Formula	System	Theory	Remark	Result
gaseous ZnEt(nPr)	name: ethyl(propyl)zinc	r²SCAN-D4//ωB97X-D3(BJ)	this method's mean absolute error is over its lab check's limit	ionization energy without geometry relaxation 8.22 eV
gaseous BCl3(OH2)	name: aquatrichloroboron	B2GP-PLYP-D3(BJ)//ωB97X-D3(BJ)	not checked against measurements	ionization energy without geometry relaxation 10.69 eV; adiabatic IE 10.20 eV; AEA (anion consists of loosely bound fragments) 1.00 eV; negative-ion vertical detachment energy (ion made up of loosely held fragments) 5.74 eV
gaseous HfCl3(OEt)	name: trichloro(ethoxo)hafnium	PBE0-D3(BJ)//ωB97X-D3(BJ)	not checked against measurements	ionization energy without geometry relaxation 10.66 eV; adiabatic IE 10.13 eV; electron affinity (adiabatic) 0.59 eV; vertical detachment energy of the anion 2.01 eV
gaseous FeH(CO)	name: carbonylhydridoiron	r²SCAN-D4//ωB97X-D3(BJ)	not checked against measurements	ionization energy without geometry relaxation 8.85 eV; adiabatic IE 8.33 eV; vertical first electron affinity 0.74 eV; electron affinity (adiabatic) 0.89 eV; vertical detachment energy of the anion 0.98 eV